Simulation summary

HSE06 gives the (11-1) surface of SrTiO3 (P21/m) (ending in O over 2 O, from the bulk band edges) a conduction band minimum below the vacuum level of 1.4 eV. In the lab, SrTiO3 (Pm-3m) shows an electron affinity of 3.9 eV.
r2SCAN+rVV10 gives the (10-10) surface plane of CuLa3Se7Sn (#173) (top layer half a layer of Cu, then Se, from the bulk band edges) a conduction band minimum below the vacuum level of 3.8 eV.